* Na8TeSeO10 (space group P1): PBE (remark: doubtful: the cell and its end members may not have kept one structure) enthalpy of mixing ΔH_mix from the P-1 end members Na4TeO5 and Na4SeO5 5.560 meV atom⁻¹